Calculated properties

r2SCAN gives an O atom (bonded to 1 In and 2 Zn; 3.48 Å from the defect) at interstitial H (charge +1; as a hydroxyl; nearest metals In at 2.6 Å, In at 2.6 Å, In at 3.0 Å, Ga at 3.0 Å and Zn at 3.3 Å) in amorphous InGaZnO4 of low density (4.75 g/cm³) (remark: such values missed their lab check; a learned potential made the glass) a ¹⁷O quadrupole coupling constant (C_Q) of -3.52 MHz and an EFG asymmetry parameter η of 0.73.